Ta(NtBu)(NEt2)3 adsorbed on hydroxylated α-Al2O3(0001), with 15.3 bridging OH per nm², molecular adsorption, coverage 0.73 nm⁻² by rev-vdW-DF2//r2SCAN+rVV10 (remark: not checked against measurements) -> adsorption energy (negative if bound) -1.05 eV
reaction H2O* + Cl* → HCl* + OH* on Rh(111) precovered with 6.0 Cl per nm², slab area 1.01 × 10⁻¹⁴ cm² per cell by r2SCAN+rVV10//rev-vdW-DF2 (remark: the same calculation in rev-vdW-DF2 missed its lab check on clean surfaces' barriers; the barrier may be too high, as the path starts above the reactants' lowest state; the slab's lower magnetic state isn't used; the clean surface's value is doubtful) -> energy of the transition state less that on the clean surface, both relative to the gas 0.57 eV